Calculated properties

When the $\mathrm{V_{In}}^{0}$ defect in ordered In$_{0.5}$Ga$_{0.5}$Se (space group R3m) (cell size N$_{atoms}$ = 28) is calculated with PBE+D3 (remark: doubtful: the moment doesn't fit the electron count, so bands are partly filled on this k-mesh), the net spin moment of the cell is 0.551 μB and the largest spin moment on one atom is 0.147 μB.